r2SCAN meta-GGA predicts that a CrRh2(101) slab in I4/mmm, tetragonal (12.9 Å film) has a mean nearest-neighbor separation of 2.480 Å, a distance between the top and bottom atomic planes of the slab of 11.96 Å and a shortest interatomic distance d_min of 2.438 Å. HSE06 hybrid DFT predicts that a NaSrAs(110) slab in F-43m, cubic (15.1 Å film) has a mean nearest-neighbor separation of 3.059 Å, a distance between the top and bottom atomic planes of the slab of 12.64 Å and a shortest interatomic distance d_min of 3.021 Å. DFT (PBEsol) predicts that an AuCrTe2(10-10) slab in R-3m, rhombohedral (3.4 Å film) has a mean nearest-neighbor separation of 2.566 Å, a distance between the top and bottom atomic planes of the slab of 3.715 Å and a shortest interatomic distance d_min of 2.548 Å. r2SCAN meta-GGA gives a La3Zn2(110) slab in I4/mmm, tetragonal (7.9 Å film) a mean nearest-neighbor separation of 3.139 Å, a distance between the top and bottom atomic planes of the slab of 5.616 Å and a shortest interatomic distance d_min of 3.071 Å. DFT (PBEsol) gives a slab model of the (101) surface of Mg2HfZn3 (about 12 Å thick ({310} on the underlying cubic axes), with In for the outermost Mg) a mean nearest-neighbor separation of 2.792 Å, a distance between the outermost atomic planes of 11.37 Å and a minimum distance d_min from a substitution site to any atom in the rest of the slab of 2.884 Å. DFT (PBEsol) predicts that a Hf2TiVN4(11-20) slab in R-3m, rhombohedral (7.7 Å film) has a mean nearest-neighbor separation of 2.030 Å, a distance between the top and bottom atomic planes of the slab of 6.121 Å and a shortest interatomic distance d_min of 1.910 Å. r2SCAN meta-GGA gives a W2MoSiC4(11-20) slab in P3m1, trigonal (4.7 Å film) a mean nearest-neighbor separation of 1.912 Å, a distance between the top and bottom atomic planes of the slab of 3.626 Å and a shortest interatomic distance d_min of 1.791 Å. r2SCAN meta-GGA predicts that the (010) surface of YRhGa in Pnma (6.4 Å film) has a mean nearest-neighbor separation of 2.612 Å, a distance between the top and bottom atomic planes of the slab of 4.208 Å and a shortest interatomic distance d_min of 2.510 Å. HSE06 hybrid DFT predicts that the (100) surface of orthorhombic BeSiN2 in Pna21 (12.4 Å film) has a mean nearest-neighbor separation of 1.689 Å, a distance between the top and bottom atomic planes of the slab of 10.69 Å and a shortest interatomic distance d_min of 1.558 Å. DFT (PBEsol) gives a (001) film of HfTi2VO8 (about 10 Å thick (on the ordered crystal's own axes), with S for the outermost O) a mean nearest-neighbor separation of 1.957 Å, a distance between the outermost atomic planes of 10.37 Å and a minimum distance d_min from a substitution site to any atom in the rest of the slab of 2.369 Å. r2SCAN meta-GGA gives a V4CrIr5(101) slab in P4/mmm, tetragonal (10.7 Å film) a mean nearest-neighbor separation of 2.505 Å, a distance between the top and bottom atomic planes of the slab of 9.922 Å and a shortest interatomic distance d_min of 2.393 Å. r2SCAN meta-GGA gives a NbVSi(001) slab in Pnma, orthorhombic (11.8 Å film) a mean nearest-neighbor separation of 2.493 Å, a distance between the top and bottom atomic planes of the slab of 10.22 Å and a shortest interatomic distance d_min of 2.431 Å. DFT (PBEsol) gives a slab model of the (100) surface of CaMg2Cu4 (about 8 Å thick (on the ordered crystal's own axes), with Au for the outermost Cu) a mean nearest-neighbor separation of 2.661 Å, a distance between the outermost atomic planes of 6.508 Å and a minimum distance d_min from a substitution site to any atom in the rest of the slab of 2.662 Å. DFT (PBEsol) gives a Sc5FeZn4(110) slab in P4/mmm, tetragonal (6.8 Å film) a mean nearest-neighbor separation of 2.742 Å, a distance between the top and bottom atomic planes of the slab of 4.720 Å and a shortest interatomic distance d_min of 2.503 Å. r2SCAN meta-GGA predicts that a Ba3LaO4(100) slab in I4/mmm, tetragonal (10.7 Å film) has a mean nearest-neighbor separation of 2.492 Å, a distance between the top and bottom atomic planes of the slab of 8.419 Å and a shortest interatomic distance d_min of 2.255 Å. r2SCAN meta-GGA predicts that the (10-10) surface of Ba2PdSn6 in P-3m1 (17.8 Å film) has a mean nearest-neighbor separation of 2.935 Å, a distance between the top and bottom atomic planes of the slab of 16.01 Å and a shortest interatomic distance d_min of 2.705 Å. DFT (PBEsol) gives a slab model of the (0001) surface of Pt2Cu (about 13 Å thick, with Pd for the outermost Pt) a mean nearest-neighbor separation of 2.606 Å, a distance between the outermost atomic planes of 10.73 Å and a minimum distance d_min from a substitution site to any atom in the rest of the slab of 2.597 Å. r2SCAN meta-GGA predicts that a Ti3Ga(100) slab in Pmmn, orthorhombic (9.2 Å film) has a mean nearest-neighbor separation of 2.690 Å, a distance between the top and bottom atomic planes of the slab of 6.938 Å and a shortest interatomic distance d_min of 2.582 Å. r2SCAN+D3(BJ) gives a two-dimensional structure of HfTa2TiSe8 in Cm, monoclinic (2 layers) a mean nearest-neighbor separation of 2.582 Å, a distance between the outermost atomic planes of 9.432 Å and an avg. interlayer spacing of 6.199 Å. r2SCAN meta-GGA predicts that a TiTaSi(100) slab in P4/nmm, tetragonal (10.7 Å film) has a mean nearest-neighbor separation of 2.593 Å, a distance between the top and bottom atomic planes of the slab of 9.438 Å and a shortest interatomic distance d_min of 2.537 Å. DFT (PBEsol) predicts that a slab model of the (001) surface of rhenium ditelluride (about 13 Å thick, with Se for the outermost Te) has a mean nearest-neighbor separation of 2.561 Å, a distance between the outermost atomic planes of 10.96 Å and a minimum distance d_min from a substitution site to any atom in the rest of the slab of 2.449 Å. r2SCAN meta-GGA gives a LaAgSb2(100) slab in P4/nmm, tetragonal (6.6 Å film) a mean nearest-neighbor separation of 2.968 Å, a distance between the top and bottom atomic planes of the slab of 5.010 Å and a shortest interatomic distance d_min of 2.738 Å. r2SCAN meta-GGA gives a CdZn4S3Se2(100) slab in I-4m2, tetragonal (5.9 Å film) a mean nearest-neighbor separation of 2.352 Å, a distance between the top and bottom atomic planes of the slab of 4.535 Å and a shortest interatomic distance d_min of 2.276 Å. HSE06 hybrid DFT gives a LuBiO4(010) slab in C2/c, monoclinic (5.5 Å film) a mean nearest-neighbor separation of 2.017 Å, a distance between the top and bottom atomic planes of the slab of 4.747 Å and a shortest interatomic distance d_min of 1.984 Å.